DFT results

formula	case	theory	remark	result
gaseous ReI4	name: rhenium tetraiodide	ωB97M-V//ωB97X-D3(BJ)	not checked against measurements	adiabatic ionization energy 7.63 eV; adiabatic electron affinity 3.67 eV
gaseous AsF3	name: arsenic trifluoride	ωB97M-V//ωB97X-D3(BJ)	not checked against measurements	adiabatic ionization energy 12.32 eV; adiabatic electron affinity 0.65 eV; anion vertical detachment energy 2.87 eV
gaseous NEt2	name: diethylaminyl radical	CCSD(T)//ωB97X-D3(BJ)	not checked against measurements	adiabatic ionization energy (the cation is rearranged) 5.12 eV; vertical electron affinity 0.55 eV; anion vertical detachment energy 0.83 eV
gaseous SiCl(CO)	name: carbonylchlorosilicon	ωB97M-V//ωB97X-D3(BJ)	not checked against measurements	adiabatic ionization energy 7.33 eV
gaseous Re(O)Me	name: methyloxorhenium	PBE0-D3(BJ)//ωB97X-D3(BJ)	not checked against measurements; a ground state's spin is unsure	adiabatic ionization energy 8.21 eV; adiabatic electron affinity 1.01 eV; anion vertical detachment energy 1.26 eV
gaseous ZrClI	name: chloroiodozirconium	B2GP-PLYP-D3(BJ)//ωB97X-D3(BJ)	not checked against measurements	adiabatic ionization energy 7.07 eV
gaseous WCl4(C2H4)	name: tetrachloro(ethylene)tungsten	ωB97M-V//ωB97X-D3(BJ)	not checked against measurements; a ground state's spin is unsure	adiabatic ionization energy 7.97 eV
gaseous CuCl2	name: copper dichloride	r2SCAN-D4//ωB97X-D3(BJ)	not checked against measurements	adiabatic ionization energy (the cation is rearranged) 11.31 eV
gaseous NiOBr	name: bromooxonickel	ωB97M-V//ωB97X-D3(BJ)	not checked against measurements	adiabatic ionization energy (the cation is rearranged) 9.81 eV; vertical electron affinity 3.38 eV; adiabatic electron affinity 3.37 eV; anion vertical detachment energy 3.44 eV
gaseous SiF2Cl	name: chlorodifluorosilyl radical	B2GP-PLYP-D3(BJ)//ωB97X-D3(BJ)	-	adiabatic ionization energy 8.54 eV; adiabatic electron affinity 2.55 eV
gaseous WI6	name: tungsten hexaiodide	B2GP-PLYP-D3(BJ)//ωB97X-D3(BJ)	not checked against measurements; the neutral has a lower form	adiabatic ionization energy (the cation is rearranged) 7.75 eV; adiabatic electron affinity 3.78 eV
gaseous Ga(NMe2)3	name: tris(dimethylamido)gallium	r2SCAN-D4//ωB97X-D3(BJ)	not checked against measurements	adiabatic ionization energy 7.01 eV; adiabatic electron affinity 0.31 eV; anion vertical detachment energy 0.98 eV